Calculated properties

| formula | symmetry | method | remark | magnetic moment [μB per atom] |
|---|---|---|---|---|
| cubic CMg₂Sc₆ | Fm-3m | DFT-r2SCAN | the magnetic order is undecided | 0.06 |